First-principles data

Calculations on Y2ScN3 [P-3m1] (wavelength: 355, thickness: 2000, diameter: 80, bias: 5, gap: HSE06, bands: semilocal, permittivity: 33) with HSE06, with r2SCAN's spin-orbit correction (remark: with an input set by hand) yield a calculated band gap energy Eg of the photodiode material of 0.97 eV.
With r2SCAN+rVV10, we obtain for LiPrIn2 [#225] a D_calc of 6.27 g/cm^3, a decomposition energy (negative if stable) of 74 meV/atom and a total density of states (TDOS) at EF of 0.28 per eV per atom.